Computed values

- indium gallium aluminum antimonide (InGaAl₂Sb₄) [P4̄m2, No. 115]: r2SCAN lowest optical phonon at the zone centre (negative if imaginary) 44.86 cm⁻¹
- BaSrHf2O6 [P4/mmm], +2% uniaxial strain along [110]: HSE06@PBE computed band gap 5.31 eV
- lead cadmium fluoride (PbCd₂F₆) [I4/mmm, No. 139], +3% (001) biaxial strain, out-of-plane dimension fixed: HSE06@PBE computed band gap 3.89 eV
- strontium lead titanium oxide (SrPbTi₂O₆) [Pmm2, No. 25]: CHGNet 0.3.0 (machine-learned potential) volume 13.0 Å³/atom
- AlNbAs2Cl2 [P2/m], at 8 GPa: r2SCAN+D3(BJ) lattice constant a 5.706 Å, lattice constant b 2.940 Å, lattice constant c 6.483 Å, density 5.262 g/cm³, mean distance to the nearest neighbour 2.489 Å, shortest distance from Al to its first shell of neighbours 2.479 Å
- strontium calcium manganese oxide (Sr₂CaMn₃O₉) [Fmm2, No. 42]: PBE+U energy of formation -2.46 eV/atom
- MgSnSTe [R3m, No. 160], -0.5% equibiaxial strain in (0001): r2SCAN+rVV10 energy relative to the unstrained cell 0.337 meV/atom, mean in-plane stress, positive in tension -0.435 GPa
- InKP₂S₇ [C2, No. 5], -2.25% equibiaxial strain in (001): HSE06@PBE computed band gap 2.95 eV
- CuAu-I-type MnPt: revPBE density of states within about 0.4 eV of the Fermi level 0.544 states/eV per atom, largest spin moment on one atom 3.509 μB; vs observed: ordered moment = 4.3 μB (tetragonal, for Mn, 290 K)
- niobium molybdenum nitride (NbMoN₂) [R3̄m, No. 166]: PBE computed band gap 0.00 eV
- NbMo3S8 [P-6m2]: PET-MAD-S 1.6 (machine-learned potential) (remark: doubtful: it includes the strain energy of another functional's geometry) energy of formation -1.05 eV/atom
- GeBiSbTe4 [R3m], -0.8% uniaxial strain along [1-100]: LDA (remark: doubtful) density of states within about 0.2 eV of the Fermi level 0.234 states/eV per atom